DFT results

GGA-PBE predicts that MoNb2B6 in No. 166 has a mean density of states in a window of roughly ±0.4 eV centred on EF of 0.411 states/eV per atom, a modulus of rigidity (Hill average) of 188.7 GPa, an E_VRH of 465.1 GPa, a max. Γ phonon freq. (computed cell) of 819.8 cm-1, an energy of mixing ΔE_mix (reference states: NbB2 and MoB2, both in space group P6/mmm) of 4.260 meV atom⁻¹ and a ν (Hill average) of 0.232.

r²SCAN predicts that Na in P63/mmc has a mean density of states in a window of roughly ±0.4 eV centred on EF of 0.453 states/eV per atom.

AM05 predicts that TiSe2 in No. 60 has a mean density of states in a window of roughly ±0.4 eV centred on EF of 0.426 states/eV per atom.

GGA-PBE predicts that ordered Mg0.25Zn0.75 in No. 194 has a mean density of states in a window of roughly ±0.4 eV centred on EF of 0.244 states/eV per atom.

RPBE predicts that Pd2SrAs2 in No. 69 has a mean density of states in a window of roughly ±0.4 eV centred on EF of 0.409 states/eV per atom.

GGA-PBE gives L12 Ir3V a mean density of states in a window of roughly ±0.4 eV centred on EF of 0.690 states/eV per atom.

GGA-PBEsol predicts that CsCl-type AlRu has a mean density of states in a window of roughly ±0.4 eV centred on EF of 0.739 states/eV per atom.

rSCAN gives Al in No. 139 a mean density of states in a window of roughly ±0.4 eV centred on EF of 0.358 states/eV per atom.